DFT results

[r²SCAN+rVV10] H-covered Ge(001)-2×1, reaction SiH4(g) + H* → SiH3* + H2(g) (exchange with a surface group; the molecule's Si atom gives one of its own H atoms to the leaving group, and takes the surface's) at a surface Ge atom, 2.56 nm² cell (remark: not checked against measurements): binding energy before reaction (negative if bound) = -0.21 eV, overall reaction energy, from separated reactants to separated products = -0.30 eV, product-complex energy relative to the separated reactants (products adsorbed, not yet desorbed) = -0.32 eV, desorption energy of the gaseous product = 0.02 eV
[rev-vdW-DF2] the reaction Rh(C2H5)* → Rh* + C2H5* on Al/Rh-terminated RhAl(110): dTS(Rh-C), breaking bond = 2.31 Å, magnitude of the imaginary frequency at the transition state in the rigid-slab approximation = 241 cm^-1, Bader charge on the adsorbate in the transition state (net) = -1.05 e, E_ZPE(TS) − E_ZPE(IS) = -0.05 eV
[r²SCAN ΔSCF on r²SCAN+rVV10 geometries] SiO2 (amorphous, Si-CH3 coverage 4.1 nm⁻²), surface C atom (bonded to 3 H, and to O of the adsorbate; 2.7 Å above the adsorbate-free surface's top heavy atom) beside reacted RuO4 (turned into CH3O4Ru (with CH3 from the slab, on Si)), coverage 0.69 per nm² (remark: its lab check passed, but had no case like this; one small patch, and a learned potential made the glass; other products may be lower): C 1s binding energy (referenced to the vacuum level of the adsorbate-free surface, calibrated to one measured line) = 291.54 eV
[ωB97M-V/SMD//B3LYP-D4 with 12 explicit outer waters and a learned potential's vibrations] aqueous conversion of [ZnF(OH)(H2O)3] (trigonal bipyramidal, singlet) to [ZnF(OH)(H2O)4] (octahedral, singlet), balanced by liquid water (remark: not checked against measurements; unsure by about 10 kJ/mol): ΔG°(25 °C) = 2.0 kJ/mol
[r²SCAN+rVV10] BF3 adsorbed on H-terminated Si(100)-(2×1) with one H per dimer atom, coverage 0.85 per nm², intact: total Bader charge summed over the adsorbate atoms, net of nuclear charge = -0.05 e, VL shift upon adsorption = 0.06 eV
[PBEsol] L12 Al3Sc (space group Pm-3m), r2SCAN structure: Sharvin conductance per unit area through the (001) plane = 0.582 ×10¹⁵ S/m², Sharvin conductance per unit area through the (110) plane = 0.574 ×10¹⁵ S/m², Sharvin conductance per unit area through the (111) plane = 0.547 ×10¹⁵ S/m²
[optB88-vdW//rev-vdW-DF2] CH2OH adsorbed on Ir(111) already carrying 13.6 F adatoms per square nanometre, 1.03 nm² cell (remark: the same calculation in rev-vdW-DF2 missed its lab check on clean surfaces): formation energy E_f with respect to gaseous CH4, H2O and H2 = -0.37 eV, ΔE_ads relative to the clean surface (positive = weaker adsorption) = -1.10 eV
[r²SCAN+rVV10] Cu2O(100) with 5.6 bridging OH/nm² (model of native copper oxide), reaction [C2H5O]* + HfCl4 → Cl* + [C2H5O]HfCl3 at a full inhibitor layer of ethanol (bound by EtOH + OH* → C2H5O* + H2O; 5.6 per nm²), 1.43 nm² cell (remark: not checked against measurements; a higher saddle may lie on the way; an unconfirmed saddle): ETS relative to the separated reactants = 0.39 eV, transition-state energy relative to the adsorbed state = 0.75 eV
[PBEsol] NiSi2 (space group Fm-3m), Ga on Ni's site (remark: not checked against measurements): formation energy change ΔE_form for a -1.5% hydrostatic change in cell volume = 210 meV, formation energy change ΔE_form for a +1.5% hydrostatic change in cell volume = -206 meV, strain-induced change in formation energy, (001) biaxial strain of -2% = 194 meV, strain-induced change in formation energy, (001) biaxial strain of +2% = -52 meV, ΔEf at -1% strain under uniaxial stress along [100] = 36 meV, ΔEf at +1% strain under uniaxial stress along [100] = -15 meV
[transition-state theory on optB88-vdW//r²SCAN+rVV10] W(110) (clean surface), reaction Hf(NMe2)4 → C8H23HfN4* + H* (by C-H scission; Hf(NMe2)4 = tetrakis(dimethylamido)hafnium) at a full inhibitor layer of ethanethiol (bound by EtSH → C2H5S* + ½ H2; 6.1 per nm²), less one molecule per cell,, 1.48 nm² cell, gas at 10 Pa (remark: not checked against measurements; assumes that the H is carried off; the inhibitors move aside, over an unknown barrier; with estimated vibrations): log10(net TOF / s⁻¹) at 150 °C, without competing reactions = -9.0, log10(net TOF / s⁻¹) at 250 °C, without competing reactions = -8.6, log10(net TOF / s⁻¹) at 350 °C, without competing reactions = -8.3
[detailed balance with unit sticking on rev-vdW-DF2] H2O/HfSi(210) (Si termination, lattice parameters b < c < a) (remark: this method missed its lab check on binding energies): log10 of the desorption rate constant in s⁻¹ at 200 °C = 5.7, log10 of the desorption rate constant in s⁻¹ at 300 °C = 7.3, log10 of the desorption rate constant in s⁻¹ at 400 °C = 8.4
[r²SCAN+rVV10] NH2/NH-terminated amorphous Si3N4 (4.3 NH2/nm², 4.3 NH/nm²), reaction [C4H7O2]* + Mo(CO)6 → [C4H7O2]Mo(CO)5* + CO at a full inhibitor layer of butanoic acid (bound by nPrCOOH + NH2* → C4H7O2* + NH3; 4.3 per nm²), less one molecule per cell,, 1.16 nm² cell (remark: one patch of a glass that a learned potential made; the slab has a lower form): Bader charge of the reacting O atom at the transition state = -1.25 e, Bader charge of the reacting Mo atom at the transition state = 1.46 e, Bader charge of the reacting C atom at the transition state = 1.19 e
[r²SCAN+rVV10 with PBEsol's Born charges and ε∞] TiO2 in the anatase structure with Ti-site substitution of 2 Ge per 8 f.u., one quasi-random cell, stress-free, space group C2/m, the ideal anatase cell's axes a ≤ b, single domain at 0 K and fixed strain (remark: this method missed its lab check): effective dielectric constant along the b axis over a ±1 MV/cm field range = 35.2, induced dipole moment per unit volume along b in a 1 MV/cm field = 3.03 μC/cm2, stored energy density ∫E dP from 0 to 1 MV/cm along b = 1.51 J/cm³
[r²SCAN-D4//ωB97X-D3(BJ)] dissociative attachment process e + MoF(NH2) → F + Mo(NH2)⁻ in the gas phase (remark: not checked against measurements): 0 K thermochemical threshold energy = 5.20 eV
[r²SCAN+rVV10] bare silicon (001) wafer surface, 2×1 reconstructed, reaction BH3(g) → BH2* + H* (dissociative adsorption; BH2 goes to the Ge atom and H to the Si atom) at the two atoms of one dimer (bare Si and bare Ge), 2.36 nm² cell (remark: not checked against measurements; other bonds change too): E(product) − E(separated reactants) = -1.93 eV
[ωB97M-V//PBE0-D3(BJ)] gas-phase reaction PEt3 → PHEt2 + C2H4 (remark: not checked against measurements): reaction enthalpy at 298 K = 115.5 kJ/mol, Gibbs free energy of reaction at 298 K and 1 bar = 67 kJ/mol, Gibbs free energy of reaction at 500 K and 1 bar = 32 kJ/mol, Gibbs free energy of reaction at 700 K and 1 bar = -1 kJ/mol
[r2SCAN] amorphous In-Ga mixed oxide with a molar In-to-Ga ratio of 1:1, O atom (bonded to 1 In and 2 Ga; 3.66 Å from the defect) at an O vacancy (charge 0; the missing O was bonded to 3 In; nearest metals In at 1.8 Å, In at 2.0 Å, In at 2.0 Å, Ga at 3.2 Å and In at 3.6 Å) (remark: such values missed their lab check; a learned potential made the glass): ¹⁷O quadrupole coupling C_Q (eQV_zz/h) = 4.76 MHz, asymmetry ηQ of the quadrupole coupling tensor = 0.33
[r²SCAN-D4/SMD//B3LYP-D4 with 12 explicit outer waters] aqueous half-reaction [Mn(NH3)(H2O)5]³⁺ + e⁻ ⇌ [Mn(NH3)(H2O)5]²⁺ (remark: the method's mean absolute error on like measurements is 0.30 V): E⁰ vs. standard hydrogen electrode = 0.80 V
[HSE06 ΔSCF on r²SCAN geometries] amorphous oxide with a metal composition of In:Ga:Zn = 2:1:1, O atom (of a hydroxyl; neighbours Ga at 1.89 Å (which has 4 O), Zn at 2.17 Å (5 O), In at 2.19 Å (5 O); H at 1.012 Å; 1.01 Å from the defect) at interstitial H (charge +1; as a hydroxyl; nearest metals Ga at 2.5 Å, In at 2.6 Å, In at 2.6 Å, Zn at 2.8 Å and In at 2.9 Å) (remark: a learned potential made the glass; without the cell's charged background, about 0.2 eV higher per unit of positive charge): O 1s chemical shift in binding energy, referenced to the average of all O sites in the defect-free film = 1.57 eV
[r2SCAN] amorphous In-Ga-Zn oxide (In:Ga:Zn = 4:2:3), Zn atom (bonded to 4 O; 3.40 Å from the defect) at an O vacancy (charge 0; the missing O was bonded to 1 In, 1 Ga and 1 Zn; nearest metals Ga at 1.5 Å, In at 1.7 Å, Zn at 2.3 Å, In at 3.2 Å and Zn at 3.4 Å) (remark: not checked against measurements; a learned potential made the glass; with the core hole its sign may differ): Zn 1s BE shift (initial state only) vs. mean Zn BE of the defect-free film = 0.13 eV, initial-state ΔBE(Zn 1s) vs. the same atom without the defect = -0.04 eV
[r2SCAN] polar orthorhombic (Pca21) Hf0.5Zr0.5O2 with Sm on 6.25% of the cation sites and compensating vacancies on 1.56% of the O sites, stress-free, one quasi-random Hf15Zr15Sm2O63 cell: mean static dielectric constant at fixed strain = 24.0, static dielectric constant along the long a axis at fixed strain = 20.7, static dielectric constant along b at fixed strain = 25.4, static dielectric constant along the polar c axis at fixed strain = 26.0
[rev-vdW-DF2] CH3N adsorbed on Si-terminated CoSi2(111) with 13.5 × 10¹⁴ atoms/cm² of predeposited Si, 1.12 nm² cell (remark: the surface itself rearranges): q_Bader(ads) = -1.48 e, adsorbate-induced work function change = -0.26 eV, highest unscaled harmonic adsorbate frequency ω_max = 3001 cm^-1
[r²SCAN+rVV10] tetragonal-phase (P4mm) BaTiO3(001) with RuO2-terminated SrRuO3(001) top and bottom contacts shorted together, 21 cation planes thick, ending in BaO, cubic perovskite SrRuO3 strained to fit the film, abrupt single-domain model, planes counted from the interface that the polarization points away from (remark: not checked against measurements): out-of-plane polar off-centering of cations relative to anions in cation plane 13 = 0.08 Å, out-of-plane polar off-centering of cations relative to anions in cation plane 14 = 0.10 Å, out-of-plane polar off-centering of cations relative to anions in cation plane 15 = 0.08 Å, out-of-plane polar off-centering of cations relative to anions in cation plane 16 = 0.10 Å, out-of-plane polar off-centering of cations relative to anions in cation plane 17 = 0.08 Å, out-of-plane polar off-centering of cations relative to anions in cation plane 18 = 0.10 Å
[LAK on r²SCAN geometries] InGaZnO4 (amorphous), O atom (neighbours Ga at 1.98 Å (which has 5 O), Zn at 2.01 Å (4 O), In at 2.11 Å (5 O), In at 2.53 Å (6 O); 2.36 Å from the defect) at interstitial H (charge 0; as H on metal; nearest metals Zn at 1.7 Å, Ga at 2.4 Å, In at 2.7 Å, Zn at 2.8 Å and Ga at 2.9 Å) (remark: a learned potential made the glass; the structure isn't a minimum in HSE06; this form is never the stable one in HSE06): s-orbital spin population in the atom's PAW sphere = 0.008 electrons, np↑ − np↓ within the atomic PAW sphere = 0.152 electrons
[a mean-field microkinetic model on rev-vdW-DF2 (worse than guessing on published processes)] thermal ALD of RuSi on Ru/Si-terminated CsCl-type RuSi(110) from Ru(CO)5, then SiCl4, then H2, doses: 10 Pa for 2 s then 100 Pa for 10 s then 100 Pa for 10 s, with 5 s purges (remark: this model missed its lab check; growth from the precursor alone may be false; the model has no sink for the precursor's carbon, so any that stays limits growth; unlimited, CVD-like growth from an endless supply of gas, off the film's composition): net Ru growth per cycle at 300 °C = 22000 atoms/nm², net Si growth per cycle at 300 °C = 1.1 atoms/nm²
[LDA] tetragonal ZrO2:Sn (P42/nmc, Sn at 37.5% of cations), stress-free, one quasi-random Zr20Sn12O64 cell (remark: the same calculation in r2SCAN+rVV10 missed its lab check; functionals disagree widely): mean static dielectric constant at fixed strain = 36.8, ε_min^S (static, smallest principal value) = 18.3, intermediate principal static dielectric constant (strain-clamped) = 37.4, maximum principal static dielectric constant, strain-clamped = 54.6
[LAK + Landauer transport] Cu(111)/Al(111) interface between fcc Cu and fcc Al, listed from the bottom up, matched at 9:7 surface cells, strained by up to 0.7%, each crystal's close-packed rows turned from the last one's by 19° (remark: the same calculation in r2SCAN missed its lab check; an idealized interface): Sharvin-corrected specific resistance = 0.408 fΩ m², ⟨R⟩ for electrons impinging from the bottom Cu lead = 26.7 %, mean electron reflectivity seen from the upper Al = 39.6 %, ballistic Landauer conductance per unit area = 0.8133 ×10¹⁵ S/m²
[transition-state theory on r²SCAN+rVV10 (no better than guessing on published processes)] clean ruthenium (0001) versus OH-terminated amorphous HfO2 (6.7 OH/nm²), initial uptake of bis(ethylcyclopentadienyl)ruthenium after the inhibitor 3-hexyne (100 Pa; a layer with a one-molecule gap in each cell wherever it stays), precursor at 10 Pa (remark: this method missed its lab check on sticking probabilities; first steps on ideal surfaces, not a film's selectivity; one patch of a glass that a learned potential made; this approach missed its lab check on selectivity; uptake on Ru(0001) is rough): log10 of the ratio of the uptake rate on Ru(0001) to that on HfO2 at 250 °C = 8.4, log10 of the ratio of the uptake rate on Ru(0001) to that on HfO2 at 350 °C = 7.0
[r2SCAN] W at the bcc Mo Σ19 (116)[1-10] symmetric tilt boundary, substituting on the most open Mo site, one solute atom per 0.61 nm² (remark: this method missed its lab check): segregation energy relative to a substitutional site in bulk Mo (negative = favorable segregation) = 0.23 eV
[LDA on r²SCAN geometries] Cu (space group Fm-3m), extrinsic stacking fault (ESF) on (111) (remark: not checked against measurements): planar fault energy = 52.4 mJ/m²
[r²SCAN+rVV10] pristine NiAl(110), Cl atom (bonded to Al and 2 Ni of the surface) of reacted PCl3 (split into P (on Al and Ni) and 3 × Cl (on Al and Ni)), coverage 1.08 per nm² (remark: other products may be lower): Cl–Al(surf) bond length = 2.33 Å, minimum Cl–Ni bond distance to the substrate = 2.34 Å, maximum Cl–Ni bond distance to the substrate = 2.52 Å, height h above the top non-H atom of the adsorbate-free slab = 1.7 Å
[HSE06 (partly with r²SCAN force constants) + T-matrix and Boltzmann transport] rutile GeO2, N atom occupying an O lattice site (N_O), neutral, 1 unpaired electron, 1e20 defects/cm³, averaged over directions (remark: the same calculation in r2SCAN missed its lab check; leaves out scattering by the defect's spin or reorientation): phonon thermal conductivity at 300 K with the defect's mass mismatch but unchanged force constants = 52.4 W/mK, κL (300 K, defect IFC perturbation only) = 51.3 W/mK